Simulation summary

## m-ZrO2, C_O–C_O center, charge -1, spin 1/2, on the O site with 4 Zr at a mean 2.21 Å and the O site with 3 Zr at a mean 2.09 Å, about C1 symmetry, nucleus: Zr with 6 O at 2.11 to 2.21 Å and 1 C at 2.41 Å, 2.95 Å from the atom with the most spin
r2SCAN on HSE06 geometries results
remark: hardly checked against measurements for such a metal; this charge is never the stable one; much of the isotropic part may be the PAW potential's error; the isotropic part is numerically unsure by about 3 MHz; the orbital term is left out, and may be large; the isotropic part lacks core polarization; in a test radical the isotropic part was over 25% off the all-electron value
isotropic ⁹¹Zr hyperfine coupling a: -32.9 MHz

## hexagonal GaN, Mn_Ga–Si_Ga center, charge 0, spin 5/2, about Cs symmetry, nucleus: Mn with 4 N at 2.07 to 2.13 Å, part of the defect and with the most spin
r2SCAN on HSE06 geometries results
remark: not checked against measurements
quadrupole coupling eQVzz/h of ⁵⁵Mn: 18.5 MHz

## the reaction Al(N(CH3)2)2(iPr-amd)* → Al(N(CH3)2)2* + iPr-amd* on Al-terminated NiAl(100), iPr-amd: N,N'-diisopropylacetamidinate
harmonic transition-state theory on optB88-vdW//rev-vdW-DF2 results
remark: the same calculation in rev-vdW-DF2 missed its lab check on barriers
log10 of the forward rate constant in s⁻¹ (200 °C): 5.4
log10 of the forward rate constant in s⁻¹ (300 °C): 6.8
log10 of the forward rate constant in s⁻¹ (400 °C): 7.8
log10 of the backward rate constant in s⁻¹ (300 °C, per site at unit coverages): -2.2
log10 of the reaction probability per collision from the gas (300 °C): 0.0

## thermal ALD of Ti5Si3 on Si/Ti-terminated Ti5Si3(0001) from TiCpCl3, then SiH3CH3, doses: 10 Pa for 2 s then 100 Pa for 10 s, with 5 s purges
a mean-field microkinetic model on rev-vdW-DF2 (worse than guessing on published processes) results
remark: this model missed its lab check; the model has no sink for the precursor's carbon, so any that stays limits growth; no growth of Ti5Si3; that may be false, as this functional puts deposition too far uphill
net Si growth per cycle (100 °C): 0.00 atoms/nm²
net Ti growth per cycle (100 °C): 0.00 atoms/nm²

## excess chlorine atom in a-Ti35Al15N50, averaged over structural models, half occupation of the deepest site at equilibrium with ideal-gas Cl2
r²SCAN results
remark: not checked against measurements; the glass itself settled at a site, which makes this unsure; a cell of the glass isn't fully settled; a most stable site has a host atom moved to another place, and a lower one may have been missed; a site's energy may be too low, if the glass itself settled; a learned potential made the glass
log10 of the gas pressure in bar (25 °C): -52.2
log10 of the gas pressure in bar (100 °C): -39.8
log10 of the gas pressure in bar (400 °C): -18.0

## the reaction Mo(N(CH3)2)4* → Mo(N(CH3)2)3* + N(CH3)2* on Mo(110) precovered with 11.4 Si per nm², 1.75 nm² cell
optB88-vdW//rev-vdW-DF2 results
remark: the same calculation in rev-vdW-DF2 missed its lab check on clean surfaces' barriers; the surface itself rearranges; DFT didn't follow the whole path; it binds differently on the clean surface
energy of the transition state less that on the clean surface, both relative to the gas: 2.64 eV

## aqueous Si–Si bond cleavage in SiH2(OH)-SiH3 (a cluster model of silicon) by H2O with the assistance of H3PO4, 3 extra explicit H2O, [etchant] = 1 M, direct route, no adduct
r2SCAN-D4/SMD//B3LYP-D4 results
remark: this method missed its lab check
Gibbs energy of the reactant complex relative to the separated reactants (25 °C): 9.7 kJ/mol
Gibbs energy of the transition state relative to the separated reactants (Si-O forms, Si-Si breaks and 3 H transfers, 25 °C): 110.7 kJ/mol
Gibbs energy of the product complex relative to the separated reactants (25 °C): -79.8 kJ/mol

## intermediate of the gas-phase ligand exchange Rh(Me-amd)(CO)2 + SiH3N(CH3)2 → Rh(N(CH3)2)(CO)2 + SiH3N(C(CH3)(NCH3))(CH3), singlet, with both the old and the new bonds; Me-amd: N,N'-dimethylacetamidinate
ωB97X-D3(BJ) results
Si-N distance (bond that the reaction forms): 1.85 Å
Si-N Mayer bond order (bond that the reaction forms): 0.77

## tetragonal TiSrO3 (I4/mcm), point defect Pd_Ti, charge -1, spin 1/2, about C1 symmetry, nucleus: Sr with 12 O at 2.56 to 2.90 Å, 3.39 Å from the atom with the most spin
DD-PBE0 on HSE06 geometries results
remark: some of the distortion may be the host's own; the sign means little, as η is near 1
quadrupole coupling eQVzz/h of ⁸⁷Sr: -12.6 MHz

## polar orthorhombic (Pca21) Hf0.5Zr0.5O2 with Ca on 3.12% of the cation sites and W on 3.12% of the cation sites, zero stress, single Hf15Zr15CaWO64 SQS, single domain, axis 1 ∥ long axis, axis 3 ∥ P (fluorite reference)
r2SCAN+rVV10 results
remark: not checked against measurements
piezoelectric constant d33: -2.4 pm/V
piezoelectric constant d31: -4.0 pm/V
piezoelectric constant d32: -2.2 pm/V
piezoelectric constant d15: -3.3 pm/V
piezoelectric constant d24: 7.6 pm/V
piezoelectric constant d33,f of a clamped film (along c): -4.29 pm/V

## HfZrO4 (Pc), F on O's site next to Y on Zr's site, polar orthorhombic phase, Hf and Zr in alternate (001) planes, charge -1, spin 1/2, on the O site with 1 Hf and 2 Zr at a mean 2.11 Å, about C1 symmetry, nucleus: F with 1 Zr at 2.19 Å, 1 Hf at 2.21 Å and 1 Y at 2.34 Å, part of the defect, 2.19 Å from the atom with the most spin
HSE results
remark: this charge is never the stable one; in a test radical the isotropic part was over 25% off the all-electron value
principal ¹⁹F hyperfine value (smallest in size): -14.1 MHz
principal ¹⁹F hyperfine value (middle in size): 14.6 MHz
principal ¹⁹F hyperfine value (largest in size): -14.9 MHz
core-polarization part of the isotropic ¹⁹F hyperfine coupling: -2.85 MHz

## β-Si3N4(10-10), initially bare, with 2 N replaced by 3 O at 0.8 per nm², recoil ejection of Si from the surface, Si given 22.26 eV along the outward surface normal, 3 Si-N and 1 Si-O bonds to the rest of the surface, Δz = 2.20 Å below the highest atom, 1.32 nm² cell, 0 K, single run
r2SCAN molecular dynamics results
greatest force pulling the Si back: 6.86 eV/Å
rise of the Si at the greatest force: 1.79 Å
angle of its flight from the normal (as the Si comes clear): 40 degrees
kinetic energy of its lateral motion (as the Si comes clear): 0.69 eV
kinetic energy of the slab (as the Si comes clear): 2.48 eV
largest displacement in the slab (as the Si comes clear): 0.61 Å

## gas-phase ion-pair formation e⁻ + Y(NHMe)3 → Y(NHMe)2⁺ + NHMe⁻ + e⁻
B2GP-PLYP-D3(BJ)//ωB97X-D3(BJ) results
remark: not checked against measurements
thermochemical threshold energy at 0 K: 8.72 eV

## reaction of H3O⁺(aq) with the SnO2 model cluster Sn(OH)F2-OSn(OH)3 that hydrolyzes the Sn–O bond, with 3 extra water molecules treated explicitly, 1 mol L⁻¹ etchant, via hydrolysis
ωB97M-V/SMD//B3LYP-D4 results
remark: this method missed its lab check; the metal has fewer neighbors than in many solids, so may react far more easily than its film; the metal may hold too few waters; ωB97M-V's barriers on metals are below measured ones; forms with a further bridge, which can be much lower, were left out
Gibbs energy barrier at 25 °C (largest rise from the reactants or any minimum reached first): 62.5 kJ/mol
log10 of the Eyring rate per bond in s⁻¹ (25 °C, 1 mol/L of etchant): 1.9

## surface reaction SiH3CH3* → SiH2CH3* + H* over MnP-structured RhSi(011), Si-terminated, axes b < a < c, with a preadsorbed Rh density of 20.2 per nm², surface cell area 1.58 nm²
r2SCAN+rVV10//rev-vdW-DF2 results
remark: the same calculation in rev-vdW-DF2 missed its lab check on clean surfaces' barriers; the saddle has no imaginary mode on a rigid slab; the saddle is mainly another motion than the bond's breaking; further bonds break past the saddle
reverse activation barrier from the separately adsorbed products: 2.34 eV
energy of the transition state relative to the gas-phase reactant: -1.47 eV

## amorphous phase of In-Ga-Zn-O with 1:2:1 cation stoichiometry, Ga atom (bonded to 3 O; to 4 O without the defect; 2.86 Å from the defect) at interstitial H (charge -1; as a hydroxyl; nearest metals Zn at 2.5 Å, Zn at 2.5 Å, Ga at 2.6 Å, Ga at 2.6 Å and Ga at 2.9 Å)
LAK on r2SCAN geometries results
remark: such values missed their lab check; a learned potential made the glass; metals trap two of the electrons, and in HSE06 such forms are almost never as stable as charge +1; includes a lasting rearrangement of the glass; the sign means little, as η is near 1
quadrupole coupling C_Q of ⁷¹Ga: -17.1 MHz

## SiC (P63mc), Mg replacing Si at the C-core Frank partial of vacancy type, 4H polytype, b = 1/4[0001], line direction ⟨11-20⟩, fault plane (0001), lowest-energy core found, one defect every 12.3 Å along the line
dielectric-dependent r2SCAN hybrid on r2SCAN geometries results
remark: the same calculation in r2SCAN missed its lab check in Si; the clean core has a lower form, which was corrected for; the core shifts or is rebuilt, so it depends on the defects' spacing
binding energy to the dislocation (positive if they attract, Fermi level at mid-gap, charge -1 at the core and -2 in the bulk): 2.58 eV

## diamond-cubic Ge (Fd-3m), Ga_Ge–v_Ge center, at the measured lattice, charge -2, spin 1/2, about Cs symmetry, nucleus: Ge with 4 Ge at 2.45 to 2.52 Å, 2.52 Å from the atom with the most spin, mean of 2 alike
PBEsol on HSE06 geometries results
remark: probably depends on the cell's size; sensitive to the k-mesh
net spin on the atom (in its Voronoi cell): 0.048 electrons

## monoclinic HfO2 (P21/c), S_O–H_i center, 3-fold Hf-coordinated O site, mean distance 2.08 Å, total magnetic moment 1 μB for q = 0 and 0 μB for q = -1
DD-r2SCAN + one-dimensional multiphonon theory with HSE06 coupling results
remark: one charge is never the lowest (negative U); the host also self-traps holes; from an extrapolated curve; other routes probably dominate; such values missed their lab check badly, and real capture can be far faster
direct multiphonon capture cross-section at 300 K (hole capture at charge -1): 1.4e-22 cm²

## P-4m2 InAlP2 doped with 1.4×10²¹ cm⁻³ Mg (12.5% of the In sites), ordered alloy phase, periodic dopants in the neutral charge state, undoped r2SCAN lattice vectors, spin-orbit effects omitted
TASK on r2SCAN geometries results
remark: the same calculation in HSE06 missed its lab check
optical effective mass along c (undoped host with as many holes in rigid bands): 0.706 m_e
optical effective mass perpendicular to c (undoped host with as many holes in rigid bands): 0.662 m_e

## As2Se3 (amorphous), reaction Se-Se + HCl → Se-Cl + H-Se of one molecule with one Se-Se bond, at one 2.35 Å bond picked as typical, with the attacked Se bonded to 1 Se and 1 As, and the leaving Se to 1 Se and 1 As at an angle of 103° to the bond, before the molecule comes
r2SCAN+rVV10 results
remark: a learned potential made the glass
Bader charge of the attacked Se: -0.16 e
Bader charge of the leaving Se: -0.16 e

## amorphous indium-gallium oxide (1:2 In:Ga), Ga atom (bonded to 4 O at 1.81 to 1.91 Å), defect-free, melt-quenched sample 7
HSE06 on r2SCAN geometries results
remark: such values missed their lab check; a learned potential made the glass
quadrupole coupling C_Q of ⁷¹Ga: 27.0 MHz

## Ru(0001), with a full layer of H in fcc hollows, surface Ru atom (bonded to 3 H and 9 Ru, and to Al of the adsorbate; 0.1 Å above the adsorbate-free surface's top heavy atom) beside intact adsorbed Al(NMe2)3, coverage 0.99 per nm²
r2SCAN+rVV10 results
remark: a bond of the surface opens
shortest bond length Ru-H: 1.69 Å
longest bond length Ru-H: 1.80 Å
shortest bond length Ru-Ru: 2.67 Å
longest bond length Ru-Ru: 2.75 Å
bond length Ru-Al (to the adsorbate): 2.63 Å

## 6-atom Zn cluster on the bare RuO2(110) surface, most stable cluster geometry obtained, surface reaction not included
RPBE results
remark: the same calculation in r2SCAN+rVV10 missed its lab check; the slab's magnetism may be an artefact
binding energy per atom against isolated adatoms (positive if bound): 0.27 eV
energy to detach one atom as an isolated adatom: 0.01 eV
energy per atom relative to the bulk metal: -0.03 eV
binding energy per atom against free atoms (positive if bound): 0.78 eV
energy to split into adsorbed clusters of 4 and 2 atoms: -0.74 eV
energy to split into adsorbed clusters of 3 and 3 atoms: -0.51 eV